A Bi-on-Mn substitution (12-fold site) in cubic Mn₄N (space group Pm3̄m) (Bi doping level: 3.12%) was studied in r²SCAN, where its D(E) averaged from about 0.4 eV below to about 0.4 eV above EF equals 0.810 states/eV per atom, its spin polarization around the Fermi energy equals 19.39 %, its cell spin magnetic moment equals 83.94 Bohr magnetons and its maximum spin magnetic moment on a single atom equals 3.626 Bohr magnetons.
The (100) surface of RhCuSe4 (space group P2/m) (19.2 Å film) was studied in r²SCAN, where its WF equals 5.97 eV.
Within BEEF-vdW, an Ir-on-Co substitution (next to 5 Co, 2 Nb and 6 Ti) in monoclinic Co₆NbTi₅ (space group C2/m) (substituted fraction x = 1/12) (remark: doubtful: it includes the strain energy of another functional's geometry) is found to have an energy of substitution of -0.93 eV.
Within r²SCAN, tetragonal Al₄Ag (space group I4/mmm) (remark: doubtful) is found to have a D(E) averaged from about 0.2 eV below to about 0.2 eV above EF of 0.305 states/eV per atom.
The (10-10) surface of Y6PdBi2 (space group P-62m) (21.7 Å film) was studied in HSE, where its calculated bandgap equals 0.00 eV.
monoclinic FeAsO₄ (space group C2) was studied in GGA-PBEsol, where its unit cell dimension a equals 7.460 Å, its b-axis lattice constant equals 7.855 Å and its cell parameter along the c axis equals 5.276 Å.
Within HSE, BaCdP2O7 (space group P-1) is found to have a calculated largest energy gap near the Fermi level of 5.706 eV and a calculated E_gap (HOMO-LUMO) of 5.706 eV.
Within GGA-PBEsol, a Ni-on-Si substitution (site 2 of 2) in beta-FeSi₂ (substituted fraction x = 1/16) (remark: doubtful: the moment doesn't fit the electron count, so bands are partly filled on this k-mesh) is found to have a cell spin magnetic moment of 1.574 Bohr magnetons and a maximum spin magnetic moment on a single atom of 0.540 Bohr magnetons.
monoclinic Ni₂Co₆PtIr (space group Pm) was studied in r2SCAN+rVV10, where its cell volume per atom equals 11.7 Å³/atom.
Within LDA, the (110) surface of NbCoNiAl (space group F-43m) (10.4 Å film) is found to have a net magnetic moment μ of 0.00 μ_B/atom.
tetragonal NbCs₂SeCl₅ (space group I4mm) was studied in HSE, where its calculated bandgap equals 2.75 eV.
A Ge-on-Al substitution in purple plague (Al₂Au) (space group Fm3̄m) (substituted fraction x = 1/16) was studied in PET-MAD-S 1.6 (machine-learned potential), where its energy of substitution equals 0.79 eV.
A neutral In monovacancy (next to 12 Cu, 3 Hf and 1 In) in triclinic In₃Cu₈Hf (space group P1) (simulation box of 36 atoms) was studied in HSE, where its D(E) averaged from about 0.4 eV below to about 0.4 eV above EF equals 0.212 states/eV per atom.
The (010) face of monoclinic Ru₂Zr₃Si₄ (space group C2/m) (8.0-Å-thick slab) was studied in HSE, where its calculated bandgap equals 0.00 eV.
A (100) film of CaCo2Si2 (about 10 Å thick) was studied in GGA-PBEsol, where its D(E) averaged from about 0.2 eV below to about 0.2 eV above EF equals 0.666 states/eV per atom.
Within HSE, a (101̄1)-oriented slab of Sn₂Mn₃ (approximately 9 Å thick, with Si on the outermost Sn sites) (remark: doubtful: the result may owe much to the strain of another method's geometry) is found to have a D(E) averaged from about 0.2 eV below to about 0.2 eV above EF of 0.401 states/eV per atom, a spin polarization around the Fermi energy of -14.85 % and a maximum spin magnetic moment on a single atom of 3.889 Bohr magnetons.